Computed values

Calculations on the reaction Al(N(CH3)2)2(acac)* → Al(N(CH3)2)2* + acac* on Al-terminated θ-CuAl2(001) (acac: acetylacetonate) with r2SCAN+rVV10//rev-vdW-DF2 (remark: the same calculation in rev-vdW-DF2 missed its lab check; the surface itself rearranges; DFT didn't follow the whole path) yield an ETS − EIS, with the adsorbed reactant as initial state of 1.33 eV and a saddle-point energy with respect to the gaseous reactant of -1.69 eV. Calculations on an O atom (neighbours Zn at 1.95 Å (which has 5 O), In at 2.07 Å (5 O), In at 2.08 Å (6 O)) in amorphous form of InGaZnO4 (sample 7, generated by quenching, no defect introduced, smeared by 1 eV, energy axis anchored to the peak position measured for ZnO) with LAK with a full core hole on r2SCAN geometries (remark: not checked against measurements; a learned potential made the glass) yield an O K-edge absorption intensity at the top of peak 1 of 5 (as a cross section) of 0.76 Mb, an oxygen K-edge photoabsorption cross section at peak 2 of 5 of 0.74 Mb, an O K-edge XANES peak cross-section (peak 3 of 5) of 0.69 Mb, a σ_peak (O K-edge, peak 4 of 5) of 0.57 Mb and a σ_peak (O K-edge, peak 5 of 5) of 0.36 Mb. Calculations on a free-standing wurtzite (P6_3mc) AlN(10-10) slab with 6 cation layers (2×1 lateral supercell (A = 31 Å²), top and bottom surfaces each carrying 2 H2O) with one-shot HSE06 on r2SCAN+rVV10 orbitals and geometries (remark: the same calculation in r2SCAN+rVV10 missed its lab check) yield a surface energy γ (mean of both faces, relative to the crystal and free H2O at 0 K) of -0.85 J/m2 and a ΔE per adsorbed H2O with respect to the clean film (negative when adsorption is favored) of -3.097 eV. Calculations on Sc9Ni5Ge8 [Immm] (r2SCAN structure, axes a < b < c) with HSE06 + Boltzmann transport with a constant mean free path (remark: the same calculation in r2SCAN missed its lab check; may not be converged; so anisotropic that a polycrystal's value can lie far from the mean) yield an effective carrier density derived from the magnitude of the averaged Hall coefficient at 295 K of 18.3 ×10²² cm⁻³ and a Hall mobility at 295 K normalized to a 1 nm mean free path of 0.131 cm²/Vs. Calculations on the reaction Si-O + HBr → Si-Br + H-O of one molecule with one Si-O bond in amorphous Si2N2O (at one 1.63 Å bond picked as typical, with the attacked Si bonded to 2 O and 2 N, and the leaving O to 2 Si at an angle of 135° to the bond) with PBE0-D3(BJ) on r2SCAN+rVV10 geometries (remark: a learned potential made the glass; the highest of 2 saddles) yield a theoretical Γ-point band gap of the cell at the transition state of 5.12 eV. Calculations on V_O in a-In-Ga-O (In:Ga = 1:1) with HSE06 hybrid DFT (remark: a learned potential made the glass; not checked against measurements) yield a σ_sites of the minimum single-hop vacancy hopping barrier, q = +2 of 0.32 eV. With r2SCAN+rVV10, we obtain for a free-standing (100) slab of monoclinic (P21/c) HfO2 with 6 cation layers (NH substituted for O on both faces, 1 per face per 27 Å² cell) (remark: the same calculation in HSE06 missed its lab check; sensitive to the arrangement of H; the k-mesh can miss a band edge) a bulk-referenced ionization potential (average of the two surfaces) of 6.36 eV. With LAK on r2SCAN geometries, we obtain for an O atom (bonded to 4 In; 3.53 Å from the defect) at interstitial H (charge +1; as a hydroxyl; nearest metals In at 2.5 Å, In at 2.6 Å, In at 2.8 Å, In at 2.9 Å and In at 2.9 Å) in amorphous In-Ga-Zn-O (In:Ga:Zn = 10:1:1) (remark: such values missed their lab check; a learned potential made the glass; the structure isn't a minimum in HSE06; includes a lasting rearrangement of the glass; the sign means little, as η is near 1) a NQCC C_Q for ¹⁷O of 2.33 MHz. Calculations on the La-Pd-Al compound LaPd2Al2 [P4/nmm, no. 129] (r2SCAN-optimized geometry) with LAK + Boltzmann transport with a constant mean free path (remark: the same calculation in r2SCAN missed its lab check; the mean Hall coefficient's sign depends on the scattering that is assumed; so anisotropic that a polycrystal's value can lie far from the mean) yield an ordinary Hall effect (OHE) coefficient in a weak a-axis magnetic field at 295 K (negative for electrons) of -0.800 ×10⁻¹⁰ m³/C, a low-field ordinary Hall coeff. (295 K, B ∥ c, n-type negative) of 0.743 ×10⁻¹⁰ m³/C and a 295 K ordinary Hall coeff. (low field, avg. over directions, − for electrons, + for holes) of -0.286 ×10⁻¹⁰ m³/C. Calculations on the reaction Al* + 3 F* + 2 CO(g) → Al vacancy + AlF3(CO)2(g) at a top Al atom (originally bonded to 4 F and 2 O) on AlOF in amorphous form (rebuilt surface, 1.39 nm² simulation cell) with HSE06-D3(BJ)//r2SCAN+rVV10 (remark: not checked against measurements; one site of one small amorphous model) yield a net reaction energy per atom removed of 4.21 eV. Calculations on the reaction WCl5 → WCl4* + Cl* at a full inhibitor layer of acetic acid (bound by AcOH → C2H3O2* + ½ H2; 7.4 per nm²), less one molecule per cell, on clean W(110) (surface cell area 1.48 nm², p = 10 Pa) with transition-state theory on r2SCAN+rVV10 (remark: not checked against measurements; each molecule is taken to wait as the bound ion; the adsorbed precursor is ionized, so this holds only at about one per cell; the inhibitors move aside, over an unknown barrier; with estimated vibrations) yield a log10(ν / s⁻¹) of the reaction out of the adsorbed state at 400 °C of 12.6 and a log10 of the first-order rate constant for reaction of the adsorbed species, in s⁻¹, at 400 °C of -1.7. Calculations on interstitial Ru in diamond cubic Si [Fd-3m] (charge +1, spin 1/2, about D2d symmetry, nucleus: Si with 4 Si at 2.33 to 2.36 Å, 4.8 Å from the atom with the most spin, mean of 4 alike) with HSE06 hybrid DFT yield a N↑ − N↓ in the atom's Voronoi cell of 0.000 electrons, a p-projected spin magnetization within the atom's PAW sphere of -0.002 electrons and a d contribution to the site's PAW-sphere spin magnetisation of 0.001 electrons. With a mean-field microkinetic model on optB88-vdW//rev-vdW-DF2 (worse than guessing on published processes), we obtain for the Ti(CH3CH(CH3)O)4/purge/AlI3/purge/H2/purge thermal ALD process for Al3Ti on Al3Ti(110) (Al termination) (doses: 10 Pa for 2 s then 100 Pa for 10 s then 100 Pa for 10 s, with 5 s purges) (remark: this model missed its lab check; the model has no sink for the precursor's carbon, so any that stays limits growth; saturation is unsure, as dense layers rebuild the surface; no growth of Al3Ti, with solid Al2O3 favoured; that may be false, as this functional puts deposition too far uphill) a net Al atom uptake per ALD cycle at 200 °C of -0.021 atoms/nm² and a net Ti atom uptake per ALD cycle at 200 °C of -0.0071 atoms/nm². Calculations on N on O's site in amorphous In2O3 (at an O site originally bonded to In at 2.04 Å, In at 2.05 Å, In at 2.10 Å) with HSE06 (relaxed in HSE06) (remark: a learned potential made the glass; not checked against measurements, and a related check on crystals missed; the RPA puts such levels lower in energy; one site in one model; may include the glass's own relaxation) yield a (1-/1+) CTL below the CBM of 0.12 eV. With DD-r2SCAN, we obtain for substitutional Hf on the Ga site (Hf_Ga) in zinc blende gallium(III) arsenide (spin magnetic moments of 0 and 1 μB in charge states +1 and 0, respectively) an offset ΔQ of the potential energy curve minima for charge states +1 and 0 of 1.23 amu^½ Å and a largest atomic displacement between the +1 and 0 charge states of 0.03 Å. With HSE06 on r2SCAN geometries, we obtain for an H atom (neighbours In at 1.85 Å (which has 4 O), In at 2.09 Å (5 O); nearest O at 2.79 and 2.82 Å) at interstitial H (charge -1; as H on metal; nearest metals In at 1.9 Å, In at 2.1 Å, In at 2.9 Å, In at 3.0 Å and Zn at 3.4 Å) in amorphous In-Ga-Zn-O (In:Ga:Zn = 4:1:1) (remark: such values missed their lab check, which had only other elements; a learned potential made the glass; usually not the lowest form at this charge) a ²H NMR quadrupolar coupling parameter C_Q of 0.061 MHz and a quadrupolar asymmetry of 0.11. Calculations on a two-atom system of uncharged Rh and Ag in free space (lowest state found, E_int/Vnn, with Vnn the nuclear repulsion energy) with scalar-relativistic r2SCAN (remark: not checked against measurements) yield a V(r)/[Z₁Z₂e²/(4πε₀r)] at a separation of 0.8 Å of 0.0151, a V(r)/[Z₁Z₂e²/(4πε₀r)] at a separation of 0.9 Å of 0.0102, a V(r)/[Z₁Z₂e²/(4πε₀r)] at a separation of 1 Å of 0.00707, a V(r)/[Z₁Z₂e²/(4πε₀r)] at a separation of 1.1 Å of 0.00500, a V(r)/[Z₁Z₂e²/(4πε₀r)] at a separation of 1.2 Å of 0.00353 and a V(r)/[Z₁Z₂e²/(4πε₀r)] at a separation of 1.3 Å of 0.00246. With ωB97M-V//ωB97X-D3(BJ), we obtain for electron-attachment-induced NH2 loss from gas-phase Ti(NH2)4 giving Ti(NH2)3⁻ (remark: not checked against measurements; a ground state's spin is unsure; spin-contaminated) a thermochemical threshold at 0 K of 3.66 eV. Calculations on YMoC2 (yttrium molybdenum carbide) [Pnma, no. 62] (r2SCAN-relaxed structure, b < a < c) with LAK + Boltzmann transport with a constant mean free path (remark: not checked against measurements) yield a three-axis-averaged transverse orbital Δρ/ρ(0) at Bℓ = 100 T nm (ℓ the mean free path) of 2.1 %, a three-axis-averaged transverse orbital Δρ/ρ(0) at Bℓ = 1000 T nm (ℓ the mean free path) of 58 %, a longitudinal orbital MR (three-axis average, field × mean free path = 100 T nm) of 0.92 % and a longitudinal orbital MR (three-axis average, field × mean free path = 1000 T nm) of 19 %. Calculations on the vacancy–N complex (V_O–N_O) in HZO [Pc, no. 7] (polar orthorhombic phase, Hf and Zr in alternate (001) planes, charge 0, spin 1/2, on the O site with 1 Hf and 2 Zr at a mean 2.11 Å and the O site with 2 Hf and 2 Zr at a mean 2.19 Å, about C1 symmetry, nucleus: Zr with 5 O at 2.04 to 2.26 Å and 1 N at 2.07 Å, 3.93 Å from the atom with the most spin) with HSE06 hybrid DFT yield a ⁹¹Zr quadrupole coupling constant CQ of -43.0 MHz, a η_EFG of 0.33, a N↑ − N↓ in the atom's Voronoi cell of 0.137 electrons, a spin-up minus spin-down s occupation in the atom's PAW sphere of 0.008 electrons, a p-projected spin magnetization within the atom's PAW sphere of 0.003 electrons and a d contribution to the site's PAW-sphere spin magnetisation of 0.042 electrons. With r2SCAN on HSE06 geometries, we obtain for the Li–vacancy complex (Li_i–V_Si) in alpha-quartz silicon dioxide [P3221, no. 154] (charge -2, spin 1/2, about C1 symmetry, nucleus: Si with 4 O at 1.61 to 1.62 Å, 4.21 Å from the atom with the most spin) (remark: HSE06, which gave the structure, may spread the hole too far; the isotropic part lacks core polarization) an isotropic hyperfine constant a(²⁹Si) of -3.77 MHz and a ²⁹Si anisotropic hyperfine parameter b (with A∥ = a + 2b) of -0.54 MHz. Calculations on gaseous Te(CF3) (name: (trifluoromethyl)tellurium) with PBE0-D3(BJ)//ωB97X-D3(BJ) (remark: not checked against measurements) yield a vertical IP of 9.37 eV, an adiabatic ionization potential of 9.18 eV, an electron affinity (vertical) of 2.45 eV, an adiabatic electron affinity (AEA) of 2.55 eV and a negative-ion vertical detachment energy of 2.67 eV. With r2SCAN+rVV10, we obtain for a lone Ru adatom on an W-doped Ru(0001) surface (1/4 of top-layer sites substituted) (remark: not checked against measurements; the program warned about an electronic state; the added element's arrangement is assumed) a lowest-barrier direction's hop activation energy of 0.524 eV. Calculations on the step from cyclo[CCCH2CH2CCH(O)CH2CH2]* and O* (initial state) to cyclo[CCCH2CH2CH(O)CCHCH2]* and OH* (final state) on the Ir(211) facet with harmonic transition-state theory on optB88-vdW//rev-vdW-DF2 (remark: the same calculation in rev-vdW-DF2 missed its lab check on barriers) yield a log10 of the forward rate coefficient in s⁻¹ per surface site at 200 °C, for unit coverages of the reactants of -4.4, a log10 of the forward rate coefficient in s⁻¹ per surface site at 300 °C, for unit coverages of the reactants of -1.4, a log10 of the forward rate coefficient in s⁻¹ per surface site at 400 °C, for unit coverages of the reactants of 0.8 and a log10 of the backward rate constant in site⁻¹ s⁻¹ at 300 °C and unit coverages of -4.0.